In experiments on TiO2 (rutile, P42/mnm), the bulk modulus is 222 GPa (298 K). SevenNet-0 (machine-learned potential) gives fluorite TiO$_2$ (Fm$\bar{3}$m) a K$_0$ of 264 GPa.
DFT-PBEsol gives Cu$_2$ScAlO$_4$ (P$\bar{3}$m1) (remark: doubtful) a K$_0$ of 160 GPa.
GFN1-xTB (tight binding) predicts that Ti$_3$SiS$_8$ (C2/m) has a K$_0$ of 67 GPa.
Experiment gives Au (Fm-3m) a bulk modulus of 171 GPa. MS2 gives Au a K$_0$ of 180 GPa.